Simulation summary

a freestanding (-111)-oriented monoclinic HfO2 (P21/c) thin film with a thickness of 6 cation layers (bare, doped with 1 Ca for Hf and 1 O vacancy per 44 Å² cell, dopants in the outermost cation layer) was studied in LDA on r²SCAN+rVV10 geometries (remark: the same calculation in r2SCAN+rVV10 missed its lab check), where its segregation energy from the film's middle (negative if favorable) equals -2.286 eV per Ca.